Calculated properties

[TASK on r²SCAN+rVV10 geometries] short-circuited CoSi2/o-Hf0.5Zr0.5O2/CoSi2 heterostructure (polar Pca2_1 phase, Si-terminated electrodes, all layers (001)-oriented), 8 cation planes thick, ordered alloy, fluorite-type CoSi2 strained to fit the film, abrupt single-domain model, polarization counted from cubic fluorite, with 1/2 N added for each outermost cation at its top interface, polarized toward the top interface (remark: the same calculation in HSE06 missed its lab check; the electrode is strained by up to 5.1%): electron barrier Φe at the interface with negative bound polarization charge = 1.79 eV, electron Schottky barrier height with polarization pointing toward the interface = 1.30 eV, hole barrier height for polarization directed away from the interface = 3.54 eV, hole barrier height for polarization directed toward the interface = 4.02 eV
[LDA] Li+Y co-substituted rocksalt ZnO (cation-site fractions: 4.17% Li, 4.17% Y), relaxed lattice parameters and positions (zero stress), one Zn44Li2Y2O48 SQS, no configurational averaging (remark: not checked against measurements): a = 4.236 Å
[r2SCAN] Mo (space group Im-3m), ordered alloy with Au on 1 of 16 Mo sites, neutral Mo15Au cell of symmetry Pm-3m, in tension along [100], other stresses relaxed: volume change at 1% tensile strain = 0.4 %, volume change at 2.5% tensile strain = 1.0 %, volume change at 5% tensile strain = 1.9 %, volume change at 7.5% tensile strain = 2.8 %, volume change at 10% tensile strain = 3.5 %, volume change at 11.2% tensile strain = 3.7 %
[r2SCAN] amorphous In-Ga oxide (In:Ga = 2:1), O atom (bonded to 2 In and 1 Ga; 3.81 Å from the defect) at interstitial H (charge -1; as a hydroxyl; nearest metals Ga at 2.4 Å, In at 2.5 Å, In at 2.6 Å, In at 2.6 Å and In at 2.9 Å) (remark: such values missed their lab check; a learned potential made the glass; it may ionize in a larger cell; metals trap two of the electrons, and in HSE06 such forms are almost never as stable as charge +1): ¹⁷O quadrupole coupling C_Q (eQV_zz/h) = 4.79 MHz, ηQ = 0.24